DFT results

When Cu4 Ge1 Si7 Sr4 (Cm) is calculated with PET-MAD-S 1.6 (machine-learned potential) (remark: doubtful: this method may have relaxed the cell to another structure than the given one), the mixing energy relative to SrCuSi₂ and SrCuGe₂ in the Cmcm structure is -1.668 meV/atom.